Q: What does r2SCAN+rVV10 give for monoclinic Sb2N5F11 (space group #15)?
A: The ε_STH − ε_VBM is 3.65 eV and the E_ST(h⁺) is 1.094 eV.

Task: estimate the r2SCAN+rVV10 result for orthorhombic Ba2P2O7.
Answer: ε_STH − ε_VBM 2.13 eV and E_ST(h⁺) 0.692 eV

Task: estimate the r2SCAN+rVV10 result for B3 MgSe.
Answer: ε_STH − ε_VBM 0.68 eV and E_ST(h⁺) 0.115 eV

Q: What does r2SCAN meta-GGA give for X2-Sc2SiO5?
A: The ε_STH − ε_VBM is 2.33 eV and the E_ST(h⁺) is 0.933 eV.

Q: What does r2SCAN meta-GGA give for orthorhombic Zn3As2O6 (space group #55)?
A: The ε_STH − ε_VBM is 1.73 eV and the E_ST(h⁺) is 0.58 eV.

Task: estimate the r2SCAN+rVV10 result for calcite-type InBO3 (space group R-3c).
Answer: ε_STH − ε_VBM 1.41 eV and E_ST(h⁺) 0.462 eV

Q: What does r2SCAN meta-GGA give for Mg3WN4 (space group Pmn21)?
A: The ε_STH − ε_VBM is 0.46 eV and the E_ST(h⁺) is 0.12 eV.

Q: What does r2SCAN+rVV10 give for trigonal CaSnTeO6 (space group #149)?
A: The ε_STH − ε_VBM is 1.94 eV and the E_ST(h⁺) is 0.715 eV.